DFT results

Task: estimate the PBEsol against the same mixture relaxed again result for Ca3YZn4 [P4/mmm] (compare: mixture).
Answer: energy above the competing phase assemblage at the GGA-PBEsol level 19 meV per atom

Task: estimate the PBEsol against the same mixture relaxed again result for AlB2-type tantalum diboride [P6/mmm] (compare: mixture).
Answer: energy above the competing phase assemblage at the GGA-PBEsol level 33 meV per atom

Q: What does PBEsol against the same mixture relaxed again give for AlB2-type manganese diboride [P6/mmm] (compare: mixture)?
A: The energy above the competing phase assemblage at the GGA-PBEsol level is 93 meV per atom.

Task: estimate the PBEsol against the same mixture relaxed again result for MgGeAs2 [I-42d] (compare: mixture).
Answer: energy above the competing phase assemblage at the GGA-PBEsol level 35 meV per atom